Simulation summary

## Mn21B6Pb2 (Fm-3m)
DFT-PBE results
largest spin moment on one atom: 1.980 μB

## half-Heusler TiNiSi, on the lattice of VNiSi
rev-vdW-DF2 results
largest spin moment on one atom: 0.000 μB

## RbKCo2F6 (P4/mmm)
PBE+U results
largest spin moment on one atom: 2.770 μB

## CrCo4Si2 (Pnma)
DFT-PBE results
largest spin moment on one atom: 1.900 μB